HfB (Cmcm, #63), (001)-oriented surface, 8.0 Å thick film
functional: HISS
remark: doubtful: it includes the strain energy of another functional's geometry
surface energy: 3.00 J/m²

BaPtGe3 (I4mm, #107), (100)-oriented surface, 9.1 Å thick film
functional: r²SCAN
mean distance to the nearest neighbour: 2.679 Å
distance between the film's outermost nuclei: 7.103 Å
shortest distance between two atoms: 2.435 Å

Cu2NiSnO4 (P2/m)
functional: HSE
lattice constant a: 5.368 Å
lattice constant b: 3.166 Å
lattice constant c: 6.053 Å
β of the conventional cell: 108.0 °

ZrNi2Cu (I4/mmm, #139)
functional: r2SCAN+rVV10
density of states within about 0.2 eV of the Fermi level: 0.397 states/eV per atom
mean Fermi velocity: 4.637 10⁵ m/s

CrAsSe (Pca21), neutral As interstitial, 24-atom cell
functional: LDA+U
remark: doubtful: the moment doesn't fit the electron count, so bands are partly filled on this k-mesh
theoretical widest gap near the Fermi level: 0.244 eV
theoretical gap between filled and empty levels: 0.000 eV

Cs2Zn2STe2 (C2/m, #12)
functional: HSE
lattice constant a: 14.12 Å
lattice constant b: 4.470 Å
lattice constant c: 9.009 Å
density: 4.672 g/cm³
mean distance to the nearest neighbour: 2.739 Å
β of the conventional cell: 121.3 °

CaMg3Al8 (P3m1), neutral Al vacancy (site 4 of 4), 36-atom cell, from the pure elements
functional: GGA-PBEsol
formation energy: 0.63 eV

MnFeAs (P-62m, #189), (10-10)-oriented surface, 16.1 Å thick film
functional: r²SCAN
surface energy: 1.34 J/m²

Hf2TiTe6 (P-31m)
functional: r2SCAN+D3(BJ)
volume: 29.4 Å³ per atom

NbSn2S5Se (P1, #1), In_Sn defect (next to 6 S), sublattice concentration 1/8
functional: r²SCAN
density of states within about 0.4 eV of the Fermi level: 0.226 states/eV per atom

Fe5CoNi4 (P4/mmm, #123), (110)-oriented surface, 7.0 Å thick film
functional: HSE12s
theoretical band gap: 0.00 eV

ZrCo3Si2 (P6/mmm, #191), V_Co^{×} defect, supercell size: 36 atoms, reference: pure elements
functional: r2SCAN+rVV10
formation energy: 2.02 eV

ZrNiCuZn (F-43m), neutral Cu vacancy, 32-atom cell, from the pure elements
functional: r²SCAN
formation energy: 0.24 eV

Sc5Se4S (I4/m, #87), (110)-oriented surface, 12.0 Å thick film
functional: WC
density of states within about 0.2 eV of the Fermi level: 0.509 states/eV per atom

RbK2I3 (Immm, #71), Cs_K defect, sublattice concentration 1/10
functional: r²SCAN
substitution energy: -0.07 eV

α-NaCoO2, (11-20)-oriented surface, 5.8 Å thick film
functional: HSE
remark: doubtful
electron affinity: 2.85 eV

PtGe2 (Pnnm), Mn substituting for Pt, 1 in 8
functional: HSE
density of states within about 0.4 eV of the Fermi level: 0.280 states/eV per atom
spin polarisation near the Fermi level: -4.57 %
net spin moment of the cell: 3.299 μB
largest spin moment on one atom: 3.510 μB

ScFeIrRh (F-43m), (110) surface, 8.7 Å film
functional: BLYP
theoretical band gap: 0.00 eV

TaHf2S4Se2 (Cm, #8)
functional: DFT-LDA
density of states within about 0.4 eV of the Fermi level: 0.506 states/eV per atom

InAlS3, P_S defect (site 1 of 3) in a sheet, sublattice concentration 1/24
functional: HISS
remark: doubtful
ionization energy: 7.38 eV

elpasolite-type K2LiFeF6 (Fm-3m, #225), Li_i^{×} defect, simulation box of 30 atoms
functional: r²SCAN
largest shift of a host atom: 0.817 Å

BaMg2AuZn (I4mm, #107), (100)-oriented surface, 6.7 Å thick film
functional: optB88-vdW
remark: doubtful
density of states within about 0.2 eV of the Fermi level: 0.690 states/eV per atom

Pt4Zn3Au (Fmm2)
functional: r²SCAN
bulk modulus: 186 GPa

Mn2Fe2CoPd2Ni (Fmmm, #69)
functional: GGA-PBEsol
volume: 12.5 Å³ per atom